Calculated properties

Within r2SCAN+D3(BJ)-ATM, Zn substituting for Al (site 6 of 10) in Ag3Al5 [P3m1] (10% Zn) is found to have a density of electronic states g(E) within roughly 0.4 eV on either side of the Fermi level of 0.321 states/eV per atom.
ZnMn2O6 [No. 162] was studied in PET-OMat-S (machine-learned potential) (remark: without LO-TO splitting), where its highest optical phonon frequency at Γ equals 605 1/cm.
SnPtS3Se [Cm] was studied in SevenNet-0+D3(BJ) (machine-learned potential) (remark: without LO-TO splitting), where its highest optical phonon frequency at Γ equals 306 1/cm.
Within HSE06, the (010) surface of Ag3MnF7 [Cm] (7.1 Å film) is found to have a total magnetic moment per atom of 0.27 μ_B/atom.